First-principles data

(101)-oriented alpha-cristobalite SiO₂ with 4.9 Q3 Si-OH surface sites per nm², band of the O-H stretch of weakly hydrogen-bonded OH bonded to Si (one mode per cell) at the reacting site before the step O-SiMe3* + InMe3 → O-InMe2* + SiMe4 (earlier: SiMe3(NMe2) binds at O-H and loses NMe2 as HNMe2), supercell cross-section 1.6 nm²
functional: DFT-PBEsol
avg. bond length (stretching bonds): 0.978 Å